Calculated properties

## BaBi$_2$HfO$_6$ (space group R3), [0001], [1-100] shear strain component = +2.25%
r2SCAN results
energy difference ΔE with respect to the unstrained lattice: 0.517 meV/atom
σ$_{shear}$: 0.455 GPa

## hexagonal WSi$_2$ (space group P6$_2$22), -1% uniaxial strain parallel to [0001]
PBEsol results
energy difference ΔE with respect to the unstrained lattice: 1.553 meV/atom
σ$_{uniaxial}$ (tensile > 0): -3.707 GPa

## ZnHg$_4$Se$_2$Te$_3$ (space group I-4m2), ε$_{biax}$ = -1% in the (001) plane
MACE-MPA-0 (machine-learned potential) results
energy difference ΔE with respect to the unstrained lattice: 0.826 meV/atom
mean in-plane stress σ$_∥$ (positive = tensile): -0.400 GPa

## Ga$_5$AlN$_2$As$_4$ (space group Cm), +3% uniaxial strain parallel to [001]
PET-OMAD-S (machine-learned potential) results
energy difference ΔE with respect to the unstrained lattice: 5.498 meV/atom
σ$_{uniaxial}$ (tensile > 0): 3.329 GPa

## SnGeSTe (space group Pm), -1.5% uniaxial strain parallel to [010]
rev-vdW-DF2 results
energy difference ΔE with respect to the unstrained lattice: 0.954 meV/atom
σ$_{uniaxial}$ (tensile > 0): -0.755 GPa

## orthorhombic KNbO$_3$, [001], [100] shear strain component = +4.5%
CHGNet 0.3.0 (machine-learned potential) results
energy difference ΔE with respect to the unstrained lattice: 5.032 meV/atom
σ$_{shear}$: 2.635 GPa

## antifluorite Mg$_2$Ge, ε$_{biax}$ = +1% in the (111) plane
SCAN results
energy difference ΔE with respect to the unstrained lattice: 1.519 meV/atom
mean in-plane stress σ$_∥$ (positive = tensile): 1.269 GPa

## ordered Cd$_{0.4}$Hg$_{0.6}$S (space group R3m), -2.4% uniaxial strain parallel to [1-100]
PBEsol results
energy difference ΔE with respect to the unstrained lattice: 2.131 meV/atom
σ$_{uniaxial}$ (tensile > 0): -1.060 GPa

## Ag$_{15}$P$_4$S$_{16}$Cl$_3$ (space group I-43d), ε$_{biax}$ = +3% in the (110) plane
r2SCAN+D3(BJ) results
remark: doubtful: the cells may differ in a second way, such as a distortion that only some of them made, so their differences needn't come from the stated change
energy difference ΔE with respect to the unstrained lattice: 2.302 meV/atom
mean in-plane stress σ$_∥$ (positive = tensile): 1.437 GPa

## TiPtS$_2$Se$_2$ (space group P-3m1), under biaxial strain of -2.25% in the (11-20) plane, other dimensions fixed
BEEF-vdW results
energy difference ΔE with respect to the unstrained lattice: 4.795 meV/atom
mean in-plane stress σ$_∥$ (positive = tensile): -1.389 GPa

## BaCu$_4$As$_2$ (space group R-3m), ε$_{biax}$ = +0.8% in the (0001) plane
PET-OMat-S (machine-learned potential) results
energy difference ΔE with respect to the unstrained lattice: 1.176 meV/atom
mean in-plane stress σ$_∥$ (positive = tensile): 1.308 GPa

## Ga$_4$P$_2$AsSb (space group P3m1), under biaxial strain of +3% in the (0001) plane, other dimensions fixed
r2SCAN results
energy difference ΔE with respect to the unstrained lattice: 20.80 meV/atom
mean in-plane stress σ$_∥$ (positive = tensile): 4.665 GPa

## FeNi$_7$B$_4$ (space group Cmm2), [001], [010] shear strain component = +4.5%
PET-OMat-S (machine-learned potential) results
energy difference ΔE with respect to the unstrained lattice: 5.146 meV/atom
σ$_{shear}$: 4.272 GPa

## C (space group R-3m), +0.5% uniaxial strain along [0001]
GFN1-xTB (tight binding) results
energy difference ΔE with respect to the unstrained lattice: 0.021 meV/atom
σ$_{uniaxial}$ (tensile > 0): 0.134 GPa

## YScN2 (space group C2/m), -1.5% uniaxial strain along [010]
MACE-MPA-0 (machine-learned potential) results
energy difference ΔE with respect to the unstrained lattice: 3.248 meV/atom
σ$_{uniaxial}$ (tensile > 0): -5.296 GPa

## Ir4SiGe (space group Pmn21), +3.6% shear strain between [100] and [001]
PET-MAD-S 1.6 (machine-learned potential) results
energy difference ΔE with respect to the unstrained lattice: 6.154 meV/atom
σ$_{shear}$: 3.911 GPa

## C$_2$H$_4$S$_2$ (space group Pna2$_1$), [010], [100] shear strain component = +0.75%
PET-OMAD-S+D3(BJ) (machine-learned potential) results
remark: doubtful: it relaxed to a cell whose proportions differ from the given one's by over 8%
energy difference ΔE with respect to the unstrained lattice: 0.190 meV/atom
σ$_{shear}$: 0.022 GPa

## Mn$_5$Fe$_2$Co$_3$ (space group P4/mmm), ε$_{biax}$ = +1% in the (100) plane
SevenNet-l3i5 (machine-learned potential) results
energy difference ΔE with respect to the unstrained lattice: -0.706 meV/atom
mean in-plane stress σ$_∥$ (positive = tensile): -1.037 GPa

## cubic ScF$_3$, -1% uniaxial strain parallel to [110]
MACE-MPA-0 (machine-learned potential) results
energy difference ΔE with respect to the unstrained lattice: 0.361 meV/atom
σ$_{uniaxial}$ (tensile > 0): -0.676 GPa

## rock-salt InTe, uniaxial [110] strain of +2%, laterally clamped
PET-MAD-S 1.6 (machine-learned potential) results
energy difference ΔE with respect to the unstrained lattice: 1.956 meV/atom
σ$_{uniaxial}$ (tensile > 0): 1.044 GPa

## AgHgSI (space group Pmma), under biaxial strain of +2.4% in the (001) plane, other dimensions fixed
PET-OMat-S (machine-learned potential) results
energy difference ΔE with respect to the unstrained lattice: 5.739 meV/atom
mean in-plane stress σ$_∥$ (positive = tensile): 1.153 GPa

## Pb$_3$SnMgTe$_5$ (space group R3m), uniaxial [11-20] strain of -3%, laterally clamped
PBEsol results
energy difference ΔE with respect to the unstrained lattice: 7.264 meV/atom
σ$_{uniaxial}$ (tensile > 0): -2.542 GPa

## hexagonal-diamond Ge (space group P6$_3$/mmc), ε$_{biax}$ = +4.5% in the (11-20) plane
MS-PBEl results
remark: doubtful: the result may have an error that comes from the set-up or the analysis
energy difference ΔE with respect to the unstrained lattice: 47.38 meV/atom

## NiAl$_3$ (space group Pmmm), ε$_{biax}$ = -1.6% in the (001) plane
PBEsol results
remark: doubtful
energy difference ΔE with respect to the unstrained lattice: 3.218 meV/atom